Simulation summary

In3AsSe3 (space group Cm) was studied in DD-r²SCANH with spin-orbit coupling, where its DD-r²SCANH direct–fundamental gap difference Eg,dir − Eg equals 0.04 eV. CrSe (space group P4/nmm, no. 129) was studied in HSE06 hybrid DFT, where its calculated direct band gap equals 1.62 eV.